According to r2SCAN+rVV10, non-polar orthorhombic HfO2 (space group Pbcn) co-doped with 6.25 cat.% La and 6.25 cat.% V (fully relaxed, single Hf28La2V2O64 SQS) (remark: not checked against measurements) has an energy relative to the polar Pca21 phase of 28.7 meV per formula unit. According to HSE06 on r2SCAN+rVV10 geometries, monoclinic HfO2, space group P21/c, with Y on 6.25% and P on 6.25% of cation sites (fully relaxed, single Hf28Y2P2O64 SQS) (remark: not checked against measurements) has an energy relative to the polar Pca21 phase of -69.8 meV per formula unit. According to DFT-r2SCAN, ZrO2 in the tetragonal P42/nmc structure with Y replacing 6.25% of the cations and Cl replacing 3.12% of the anions (fully relaxed, single Zr30Y2O62Cl2 SQS) (remark: the same calculation in r2SCAN+rVV10 missed its lab check) has an energy relative to the polar Pca21 phase of 28.5 meV per formula unit. According to DFT (LDA), Hf0.5Zr0.5O2 (monoclinic, P21/c) with anion-site fractions of 1.56% N and 1.56% F (fully relaxed, single Hf16Zr16O62NF SQS) (remark: not checked against measurements) has an energy relative to the polar Pca21 phase of -46.6 meV per formula unit. According to DFT (LDA), ZrO2:Sc,Cl (P21/c monoclinic) with 3.12% cation-site Sc and 1.56% anion-site Cl (fully relaxed, single Zr31ScO63Cl SQS) (remark: not checked against measurements) has an energy relative to the polar Pca21 phase of -39.6 meV per formula unit. At the DFT (LDA) level, P42/nmc-phase Hf0.5Zr0.5O2 whose cation sites are 6.25% Ag and whose O sites are 4.69% vacant, the vacancies compensating the dopant (fully relaxed, single Hf15Zr15Ag2O61 SQS) (remark: the same calculation in r2SCAN+rVV10 missed its lab check; the tetragonal cell is distorted, and is tetragonal only on average) shows an energy relative to the polar Pca21 phase of -22.3 meV per formula unit. According to HSE06 on r2SCAN+rVV10 geometries, HfO2, tetragonal, S.G. P42/nmc, cation sites 6.25% Sc and 3.12% W (fully relaxed, single Hf29Sc2WO64 SQS) (remark: the same calculation in r2SCAN+rVV10 missed its lab check) has an energy relative to the polar Pca21 phase of 62.7 meV per formula unit. At the r2SCAN+rVV10 level, the nonpolar orthorhombic Pbcn polymorph of Hf0.5Zr0.5O2 in which Sc occupies 6.25% of the metal positions and Cl occupies 3.12% of the anion positions (fully relaxed, single Hf15Zr15Sc2O62Cl2 SQS) (remark: not checked against measurements) shows an energy relative to the polar Pca21 phase of 56.1 meV per formula unit. At the DFT-r2SCAN level, monoclinic HfO2, space group P21/c, with Al on 3.12% and V on 3.12% of cation sites (fully relaxed, single Hf30AlVO64 SQS) (remark: not checked against measurements) shows an energy relative to the polar Pca21 phase of -61.8 meV per formula unit. At the r2SCAN+rVV10 level, ZrO2 + 3.12 at.% Ba + 3.12 at.% Mo (cation basis), orthorhombic Pbca, antipolar (fully relaxed, single Zr30BaMoO64 SQS) (remark: not checked against measurements) shows an energy relative to the polar Pca21 phase of -17.5 meV per formula unit. According to r2SCAN+rVV10, non-polar orthorhombic (Pbcn) Hf0.5Zr0.5O2 with Al on 6.25% of the cation sites and H on 3.12% of the anion sites (stress-free, one quasi-random Hf15Zr15Al2O62H2 cell) (remark: not checked against measurements) has an energy relative to the polar Pca21 phase of 75.3 meV per formula unit. At the DFT (LDA) level, non-polar orthorhombic HfO2 (space group Pbcn) co-doped with 9.38 cat.% Al and 9.38 cat.% V (fully relaxed, single Hf26Al3V3O64 SQS) (remark: not checked against measurements) shows an energy relative to the polar Pca21 phase of 33.0 meV per formula unit. At the DFT-PBEsol level, t-ZrO2 (space group P42/nmc) with 3.12% of the anion sites occupied by S (Zr32O62S2 supercell, zero stress) (remark: the same calculation in r2SCAN+rVV10 missed its lab check; the tetragonal cell is distorted, and is tetragonal only on average) shows an energy relative to the polar Pca21 phase of 35.1 meV per formula unit. According to DFT-PBEsol, Pbcn-phase HfO2 with Cr substituting 12.5% of the cations, compensated by O vacancies at 3.12% of O sites (fully relaxed, single Hf28Cr4O62 SQS) (remark: not checked against measurements) has an energy relative to the polar Pca21 phase of 38.4 meV per formula unit. According to HSE06 on r2SCAN+rVV10 geometries, Hf0.5Zr0.5O2 + 6.25 at.% Ba + 12.5 at.% Ta (cation basis), orthorhombic Pbca, antipolar (fully relaxed, single Hf13Zr13Ta4Ba2O64 SQS) (remark: not checked against measurements) has an energy relative to the polar Pca21 phase of -12.7 meV per formula unit. At the HSE06 on r2SCAN+rVV10 geometries level, Hf0.5Zr0.5O2:La,Cl (P21/c monoclinic) with 6.25% cation-site La and 3.12% anion-site Cl (fully relaxed, single Hf15Zr15La2O62Cl2 SQS) (remark: not checked against measurements) shows an energy relative to the polar Pca21 phase of -58.3 meV per formula unit. At the r2SCAN+rVV10 level, HfO2 + 3.12 at.% Mg + 6.25 at.% Ta (cation basis), orthorhombic Pbca, antipolar (fully relaxed, single Hf29Ta2MgO64 SQS) (remark: not checked against measurements) shows an energy relative to the polar Pca21 phase of -18.8 meV per formula unit. At the HSE06 on r2SCAN+rVV10 geometries level, monoclinic HfO2, space group P21/c, with Al on 6.25% and V on 6.25% of cation sites (fully relaxed, single Hf28Al2V2O64 SQS) (remark: not checked against measurements) shows an energy relative to the polar Pca21 phase of -56.6 meV per formula unit. According to DFT-r2SCAN, monoclinic (P21/c) Hf0.5Zr0.5O2 with Se on 6.25% of the anion sites (stress-free, one quasi-random Hf16Zr16O60Se4 cell) (remark: not checked against measurements) has an energy relative to the polar Pca21 phase of -85.9 meV per formula unit. According to HSE06 on r2SCAN+rVV10 geometries, HfO2 + 3.12 at.% Mg + 3.12 at.% W (cation basis), orthorhombic Pbca, antipolar (fully relaxed, single Hf30MgWO64 SQS) (remark: not checked against measurements) has an energy relative to the polar Pca21 phase of -12.1 meV per formula unit. At the DFT-PBEsol level, antipolar orthorhombic (Pbca) ZrO2 with N on 3.12% of the anion sites and H on 3.12% of the anion sites (Zr32O60N2H2 supercell, zero stress) (remark: not checked against measurements) shows an energy relative to the polar Pca21 phase of -9.2 meV per formula unit. At the DFT-r2SCAN level, non-polar orthorhombic (Pbcn) HfO2 with Si on 3.12% of the cation sites and Ti on 3.12% of the cation sites (stress-free, one quasi-random Hf30SiTiO64 cell) (remark: not checked against measurements) shows an energy relative to the polar Pca21 phase of -3.9 meV per formula unit. At the DFT-r2SCAN level, the tetragonal P42/nmc phase of HfO2 with Al (6.25% of cation sites) and Gd (6.25% of cation sites), charge-balanced by vacancies on 3.12% of the O sublattice (fully relaxed, single Hf28Al2Gd2O62 SQS) (remark: the same calculation in r2SCAN+rVV10 missed its lab check; the polar phase is strongly distorted; the tetragonal cell is distorted, and is tetragonal only on average) shows an energy relative to the polar Pca21 phase of -42.5 meV per formula unit. At the r2SCAN+rVV10 level, Hf0.5Zr0.5O2, tetragonal, S.G. P42/nmc, cation sites 3.12% Y and 3.12% P (fully relaxed, single Hf15Zr15YPO64 SQS) (remark: this method missed its lab check) shows an energy relative to the polar Pca21 phase of -25.7 meV per formula unit.